First-principles data

crystal  space group  functional  remark  formation energy [eV per atom]
tetragonal CdMg2Cu3P4  P-42m, tetragonal  RPBE  -  0.0
monoclinic Pt5PdGeSi5  Pm, monoclinic  DFT-PBE  -  -0.5
orthorhombic NiFe2Mn3  Pmm2, orthorhombic  DFT-PBEsol  doubtful  0.0
In3AlB2P6  Cm  DFT-r2SCAN  doubtful: it includes the strain energy of another functional's geometry  -0.1
WS3  P4/mbm  PBE+D3(BJ)  -  -0.2
AlBN2  Amm2  PET-OMAD-S (machine-learned potential)  doubtful: it includes the strain energy of another functional's geometry  -0.9
orthorhombic AlInOs2Sc4  Pmmm, orthorhombic  DFT-PBE  -  -0.5
monoclinic Ga2In4P3As3  Cm, monoclinic  PET-OMat-S (machine-learned potential)  -  -0.3
AgDyO2  I41/amd  SevenNet-0 (machine-learned potential)  -  -2.2
ScCrBC  Pmmn  DFT-PBE  -  -0.4
orthorhombic TaW3Se4Te4  Pmm2, orthorhombic  DFT (LDA)  doubtful: it includes the strain energy of another functional's geometry  -0.4
hexagonal GaFeGd3S7  P6_3, hexagonal  PBE+U  -  -1.7